orthorhombic La₃Ni intermetallic (Pnma), (100) face, d_slab = 7.0 Å
functional: DFT (PBEsol)
E_surf: 0.98 J/m^2